First-principles data

Compound; Case; Functional; Remark; Result
a-In-Zn-O (cation ratio In:Zn = 1:3); "Zn atom (neighbours O at 1.94, 1.96 and 2.10 Å; H at 1.57 Å; nearest metal Zn at 2.82 Å; 1.57 Å from the defect) at an O vacancy with one H 4.1 Å away (charge -1; as H on metal; the missing O was bonded to 1 In and 3 Zn; the metals nearest to the vacant site are In at 1.4 Å, Zn at 1.8 Å, Zn at 2.1 Å, Zn at 2.7 Å and Zn at 3.3 Å)"; LAK on r²SCAN geometries; "such values missed their lab check; a learned potential made the glass; it may ionize in a larger cell; metals trap two of the electrons, and in HSE06 such forms are almost never as stable as charge +1; the sign means little, as η is near 1"; "quadrupole coupling C_Q of ⁶⁷Zn 26.6 MHz; field-gradient asymmetry η 1"
a regular Si atom (as a self-trapping site) near the interface of La-doped HfO2/SiO2 on Si(001); 0.3 Å into the amorphous HfO2 from interface 3, the second interface of SiO2 with HfO2, at a site bonded to 5 O; HISS; "one site in one model; shallow levels aren't counted; a lower state of another sort isn't counted"; stable charge across the gap of Si 0.00 e